DFT results

HSE06 hybrid DFT predicts that CdHg4Te7Zn2 in Imm2 has a computed largest energy gap near the Fermi level of 0.570 eV and a computed ε(lowest unoccupied) − ε(highest occupied) of 0.570 eV.
rev-vdW-DF2 predicts that a neutral missing carbon atom in CHfN3Zr3 in P4mm (supercell size: 32 atoms) has a DOS near EF (about ±0.4 eV) of 0.309 states/eV per atom.
DFT (PBEsol) gives the (001) surface of AlFe6Si5 in Immm (5.8 Å thick) a net magnetization of 0.3 Bohr magnetons per atom.
HISS gives Cr substituting for Sn in α-Sn in Fd-3m (1 in 32) (remark: doubtful) a spin polarisation of the electronic states near the Fermi level of 36.56 % and a total magnetic moment per cell of 2.759 Bohr magnetons.
DFT-LDA predicts that the (11-20) surface of YAuSi in P-6m2 (6.4 Å film) has a computed bandgap of 0.0 eV.
DFT (PBEsol) predicts that an arsenic atom occupying an oxygen lattice site (next to 1 Co) in CoO8Sr4Ti in Cmmm (1 out of 16) has a DOS near EF (about ±0.4 eV) of 0.396 states/eV per atom, a spin polarisation of the electronic states near the Fermi level of -21.69 %, a total magnetic moment per cell of 0.963 Bohr magnetons and a maximum site-projected spin moment of 0.285 Bohr magnetons.
r2SCAN+rVV10 predicts that PbSSeSn in Pm has an E_form of -0.6 eV/atom.
HSE06 hybrid DFT gives the (110) surface of MgTaTi in P4/nmm (9.2 Å thick) a DOS near EF (about ±0.2 eV) of 0.718 states/eV per atom.